| Compound | Symmetry | Case | Theory | Result |
|---|---|---|---|---|
| MgTiIrZn | F-43m, no. 216 | - | optB88-vdW | lowest optical phonon frequency at Γ (imaginary shown as negative) 107.1 cm-1 |
| TiPt2Al | Fm-3m, no. 225 | - | optB88-vdW | lowest optical phonon frequency at Γ (imaginary shown as negative) -45.60 cm-1 |
| Ta2W4Mo | R-3m, no. 166 | - | HSE06 | lowest optical phonon frequency at Γ (imaginary shown as negative) 136.9 cm-1 |
| CaC4Se4 | I41/amd, no. 141 | - | r²SCAN | lowest optical phonon frequency at Γ (imaginary shown as negative) -31.58 cm-1; ⟨ε_∞⟩ 6.598; long-wavelength index of refraction (isotropic average) 2.569 |
| BaInGeH | P3m1, no. 156 | in the unit cell of SrInGeH | PBEsol | lowest optical phonon frequency at Γ (imaginary shown as negative) 106.7 cm-1 |
| InGa3P3Sb | Pm, no. 6 | sheared by +2.25% between the [010] and [100] axes | r²SCAN | lowest optical phonon frequency at Γ (imaginary shown as negative) 49.45 cm-1 |
| RbSeO4 | P-1, no. 2 | in the unit cell of KSeO4 | HISS | lowest optical phonon frequency at Γ (imaginary shown as negative) 45.24 cm-1 |
| HgZnCdSe3 | Cc, no. 9 | uniaxial [010] strain of +2% | HSE06 | lowest optical phonon frequency at Γ (imaginary shown as negative) 30.48 cm-1 |